{"formula": "intermetallic TaCuGa₂", "sg": "P4/mmm", "xc": "MS1", "calculated electronic band gap [eV]": 0.00}
{"formula": "intermetallic NbRu₂", "sg": "P6₃/mmc", "xc": "GGA-PBEsol", "calculated electronic band gap [eV]": 0.00}
{"formula": "ZrSnSe₃Te", "sg": "P3m1", "case": "at the lattice parameters of ZrPtSe₃Te", "xc": "OFR2", "calculated electronic band gap [eV]": 0.00}
{"formula": "Rb₂Ag₂ThS₄ (rubidium silver thorium sulfide)", "sg": "C2/m", "case": "at the lattice parameters of K₂Ag₂ThS₄", "xc": "HSEsol", "calculated electronic band gap [eV]": 2.26}